Simulation summary

We ran r2SCAN on Sc$_{4}$RuGa$_{12}$ in #229 and found that its Ru–Ga nearest-neighbor distance is 2.43 Å, its smallest gallium–gallium separation d$_{min}$ is 2.71 Å and its Sc–Ga nearest-neighbor distance is 2.94 Å.
When Y$_{3}$Co$_{3}$Ga$_{8}$ in #71 is calculated with r2SCAN, the Co–Ga nearest-neighbor distance is 2.52 Å, the Y–Co nearest-neighbor distance is 2.91 Å and the Y–Ga nearest-neighbor distance is 2.98 Å.
We ran r2SCAN on Y$_{6}$Mg$_{5}$Sb in #65 and found that its Y–Mg nearest-neighbor distance is 3.18 Å and its Y–Sb nearest-neighbor distance is 3.25 Å.
When Cr3C2 in Pnma is calculated with r2SCAN, the Cr–C nearest-neighbor distance is 2.01 Å.